Calculated properties

Ge (space group Fd$\bar{3}$m), primary Ge recoil, bonded to 4 Ge, 144-atom cell at 0 K
functional: r²SCAN molecular dynamics
remark: not checked against measurements
mean threshold displacement energy (for any lasting damage, over 6 random directions): 22.9 eV
lowest threshold displacement energy (for any lasting damage, of 10 directions tried): 9.52 eV
mean threshold displacement energy (for a Frenkel pair, not necessarily of the struck atom, over 6 random directions): 22.9 eV
lowest threshold displacement energy (for a Frenkel pair, not necessarily of the struck atom, of 10 directions tried): 9.52 eV

GaAs (space group F$\bar{4}$3m), primary As recoil, bonded to 4 Ga, 144-atom cell at 0 K
functional: r²SCAN molecular dynamics
remark: not checked against measurements
mean threshold displacement energy (for any lasting damage, over 6 random directions): 17.3 eV
lowest threshold displacement energy (for any lasting damage, of 10 directions tried): 10.4 eV
mean threshold displacement energy (for a Frenkel pair, not necessarily of the struck atom, over 6 random directions): 17.9 eV
lowest threshold displacement energy (for a Frenkel pair, not necessarily of the struck atom, of 10 directions tried): 10.4 eV